Computed values

MgZn3S3Se (space group Amm2, no. 38), biaxial ε_∥ = -3%, (001) plane
functional: r²SCAN
volume: 20.6 Å3/atom